At the vdW-DF-cx level, BaMgZnGa2 (F222) (remark: doubtful: it includes the strain energy of another functional's geometry) shows an energy difference ΔE with respect to the I-4m2 ordered configuration of -2.317 meV atom⁻¹.